DFT results

| formula | symmetry | theory | phonon energy ħω below which 50% of the resistivity ρ(77 K) arises [meV] |
|---|---|---|---|
| rock-salt YAs | Fm-3m | DFT-r2SCAN | 22 |
| Zr2CuSb3 | P-4m2, #115 | DFT-r2SCAN | 11 |